PtAu4Ag [Cmc21], neutral Ag-on-Pt antisite, 36-atom cell, from the pure elements | r²SCAN (remark: doubtful) | formation energy: -0.26 eV
MgMnSi (100) surface [P4/nmm], 3.8 Å thick film | GGA-PBEsol | work function: 4.21 eV
Mg₅In [Cmmm], neutral Mg antisite on the In site, indium-rich, 36 atoms/cell | DFT-LDA (remark: doubtful: it includes the strain energy of another functional's geometry) | formation energy: 0.48 eV
HfZn₃Ga₃ [R3̄m] | MACE-MPA-0 (machine-learned potential) | shear modulus (Hill average): 47.49 GPa | Young's modulus (Hill average): 121.5 GPa | elastic constant C11: 170.7 GPa | elastic constant C12: 64.06 GPa | elastic constant C13: 53.72 GPa | elastic constant C33: 145.9 GPa